magnesium aluminum selenide (MgAl₂Se₄) (#121) was studied in MS2, where its computed minimum direct band gap equals 2.846 eV. Within SevenNet-0 (machine-learned potential), strontium lutetium bismuth oxide (Sr₂LuBiO₆) (#12) is found to have a volume per atom of 15.0 Å3/atom.